DFT results

With DFT-PBEsol, we obtain for In2GaAlO6 (P-6m2, hexagonal) (+2% biaxial strain in the (11-20) plane, other dimensions held) an electron effective mass m* of 0.21 m_0.

With RPBE, we obtain for Sc3BN4 (Pm, monoclinic) (at 9 GPa) an electron effective mass m* of 0.89 m_0.

Calculations on 24R-SiC (R3m) (+3% biaxial strain in the (0001) plane) with DFT-PBEsol yield an electron effective mass m* of 0.40 m_0. Experimentally, unstrained SiC (phase not stated) has an electron mass of 0.6 m_e.

With PBE+D3, we obtain for InAlN2 (R3m, rhombohedral) (+1.6% uniaxial strain along [0001], other dimensions held) an electron effective mass m* of 0.10 m_0.

With DFT (r2SCAN), we obtain for BaFe2TiO6 (R3, rhombohedral) (-1% uniaxial strain along [0001]) (remark: doubtful) an electron effective mass m* of 5.15 m_0.

With DFT (r2SCAN), we obtain for InGaS2 (I222, orthorhombic) an electron effective mass m* of 0.36 m_0.

With DFT-PBEsol, we obtain for T2-MgAl2C2 (P-3m1) (+2.4% biaxial strain in the (0001) plane) an electron effective mass m* of 0.36 m_0.

Calculations on Li2BiAsF12 (P-1) with DFT-PBE yield an electron effective mass m* of 2.01 m_0.

With DFT-PBEsol, we obtain for Ba2LaNbO6 (C2/m, monoclinic) (-2% biaxial strain in the (001) plane) (remark: doubtful) an electron effective mass m* of 0.79 m_0.

With DFT-PBEsol, we obtain for a sheet of W3S5Te an electron effective mass m* of 0.59 m_0.

With RPBE, we obtain for ZnSiCS (P3m1, trigonal) (on the lattice of CdSiCS) an electron effective mass m* of 0.14 m_0.

Calculations on InGa3Al2As6 (P3m1) with DFT-PBEsol (remark: doubtful: the gap is so narrow that the bands may be inverted) yield an electron effective mass m* of 0.05 m_0.

With DFT-PBE, we obtain for Bi2Sb2SeTe5 (Pm, monoclinic) an electron effective mass m* of 0.12 m_0.

With MS2, we obtain for CuBiSeCl2 (Cmcm, orthorhombic) (on the lattice of CuBiSCl2) an electron effective mass m* of 0.40 m_0.

Calculations on BaPbTi2O6 (Amm2, orthorhombic) (-1.5% biaxial strain in the (001) plane) with DFT-PBEsol yield an electron effective mass m* of 0.72 m_0.

With DFT-PBE, we obtain for Mg2Zn3O5 (R3m) (at 8 GPa) an electron effective mass m* of 0.24 m_0.